Simulation summary

Q: What does r2SCAN+rVV10 give for RhNi₄ (space group I4/mmm)?
A: The density of states N(E) averaged over approximately E_F ± 0.2 eV is 1.139 states/eV per atom, the degree of spin polarisation around E_F is -69.81 % and the maximum site-projected spin moment is 0.881 μB.

Task: estimate the MS1 result for the (110) Mg₂RhAu surface (space group Fm3̄m) (6.7 Å thin film).
Answer: work function 4.28 eV

Task: estimate the rVV10 result for neutral Teᵢ in Sn₂Ge₆Se₇Te (space group Pm) (vs. pure elements, 32 atoms/cell).
Answer: formation enthalpy 2.00 eV

Q: What does DFT (LDA) give for TaWS₃Se (space group Cm)?
A: The density of states N(E) averaged over approximately E_F ± 0.2 eV is 0.501 states/eV per atom.

Q: What does MACE-MPA-0 (machine-learned potential) give for Ti₂SiO₆ (space group Cc)?
A: The formation enthalpy is -3.09 eV/atom.

Q: What does DFT-PBEsol give for LaZr₇Si₄ (space group Imma) (pair in the far arrangement)?
A: The density of states N(E) averaged over approximately E_F ± 0.4 eV is 0.740 states/eV per atom and the pair association energy (negative favors association) is -0.117 eV.

Task: estimate the GAM result for Ga_Ge in V₅B₂Ge (space group Fmmm) (1 in every 4 substituted).
Answer: substitutional energy 1.02 eV

Q: What does DFT-PBEsol give for Ru2CoCu (space group P-6m2) (remark: without LO-TO splitting)?
A: The top zone-centre optical mode is 304 cm^-1.

Q: What does DFT-HSE06 give for Sr₂LaFeO₆ (space group Fm3̄m) (remark: not the ground state)?
A: The cell volume per atom is 14.1 Å³/atom.

Task: estimate the DFT-PBEsol result for Mo substituting for Ti in Mg2TiO4 (space group P4122) (1 in 4).
Answer: net spin magnetization integrated over the cell 1.999 μB and maximum site-projected spin moment 1.434 μB

Q: What does HISS give for the (100) Pt₄Cu₃ surface (space group I4/mmm) (5.4 Å thin film)?
A: The density of states N(E) averaged over approximately E_F ± 0.2 eV is 0.472 states/eV per atom.

Q: What does DFT-HSE06 give for the (101) Cu₂ZnI₄ surface (space group I4̄2m) (21.3 Å thin film)?
A: The E_vac − E_VBM is 6.21 eV.